First-principles data

monoclinic Sr<sub>2</sub>PtHfO<sub>6</sub> (space group #12) was studied in r2SCAN, where its static dielectric constant equals 18.